Simulation summary

crystal & symmetry & functional & average volume per atom [Å³ per atom] \\
\hline
Sb4SiS8 & F-43m & PBEsol+D3 & 24 \\